PaTmCa2O6 (space group #146); r2SCAN; E_f -3.69 eV atom⁻¹
AgAlCl4 (silver tetrachloroaluminate) (space group #82); r2SCAN+rVV10; E_f -1.45 eV atom⁻¹
Ga5RhSc3 (space group #38); r2SCAN; E_f -0.75 eV atom⁻¹
Sr3Ag2In4 (space group C2/m); r2SCAN; E_f -0.51 eV atom⁻¹
SrBaSb3 (space group #52); r2SCAN+rVV10; E_f -0.97 eV atom⁻¹
half-Heusler NiHfSi; r2SCAN; E_f -0.85 eV atom⁻¹
Cr11NiS16 (space group #2); r2SCAN; E_f -0.99 eV atom⁻¹
Au5Ag4Ge (space group #123); r2SCAN; E_f 0.00 eV atom⁻¹
Al7Pt4Sc3 (space group #12); r2SCAN; E_f -1.03 eV atom⁻¹
FeTl5Cl8 (space group #216); r2SCAN+U+rVV10; E_f -1.07 eV atom⁻¹
V4Mo2Al3C3 (space group C2/c); r2SCAN; E_f -0.46 eV atom⁻¹
NiK2S2 (space group #71); r2SCAN; E_f -1.03 eV atom⁻¹
Ra2Po3 (space group #2); r2SCAN+rVV10; E_f -1.35 eV atom⁻¹
Ca3GaN3 (space group Cmcm); r2SCAN; E_f -0.92 eV atom⁻¹
Ga5Ag3Mg4 (space group #2); r2SCAN; E_f -0.08 eV atom⁻¹
TaSrCsS4 (space group #11); r2SCAN+rVV10; E_f -1.70 eV atom⁻¹
panichiite (ammonium hexachlorostannate(IV)); r2SCAN+rVV10; E_f -0.90 eV atom⁻¹ [experiment: formation enthalpy = -1237 kJ/mol, or -0.7542 eV/atom (single crystal, 298 K)]
ScCuRb2Cl6 (space group #225); r2SCAN+rVV10; E_f -2.09 eV atom⁻¹
Ni2FeScC (space group #123); r2SCAN; E_f -0.20 eV atom⁻¹
Cr3AlNa4O8 (space group #166); r2SCAN+U; E_f -2.42 eV atom⁻¹
IrSnBiO6 (space group #163); r2SCAN; E_f -1.25 eV atom⁻¹
Sc2Mg2Ag2CdTl (space group P-4m2); r2SCAN; E_f -0.28 eV atom⁻¹
C16H16N2O4 (space group #2); r2SCAN+rVV10; E_f -0.27 eV atom⁻¹
GaNiHf (space group #189); r2SCAN; E_f -0.67 eV atom⁻¹
MnBaK2Br6 (space group #14); r2SCAN+U+rVV10; E_f -1.89 eV atom⁻¹
LaNi2Rh (space group R-3m); r2SCAN; E_f -0.36 eV atom⁻¹
C16H20FeN14S2 (space group #2); r2SCAN+rVV10; E_f -0.02 eV atom⁻¹
CoTaP2 (space group #62); r2SCAN; E_f -0.72 eV atom⁻¹
Cr3Ca5O12Cl (space group #173); r2SCAN+U; E_f -2.69 eV atom⁻¹
V2Al2Rb2O9 (space group #2); r2SCAN; E_f -2.77 eV atom⁻¹
Au3FeSc4 (space group #123); r2SCAN; E_f -0.63 eV atom⁻¹
C13H11CuN3O6 (space group P-1); r2SCAN+rVV10; E_f -0.33 eV atom⁻¹